First-principles data

formula	space group	case	method	remark	change in unrelaxed cleavage energy per Nb atom with respect to the pristine crystal [eV]	rigid-block cohesive strength estimated at the separation of maximum traction in r2SCAN [GPa]	relative change in maximum cleavage stress with respect to the pristine crystal, estimated at the separation where the r²SCAN traction peaks [%]
rhodium	Fm3̄m	(111) cleavage with Nb replacing Rh atoms at the fracture plane, Γ_Nb = 4.0 nm⁻² (1 per 4 primitive 2D cells), cell charge q = 0, cleaved between atomic planes spaced by 2.19 Å	PBEsol on rescaled r²SCAN geometries	not checked against measurements; may be of another magnetic state	0.38	37.9	0.2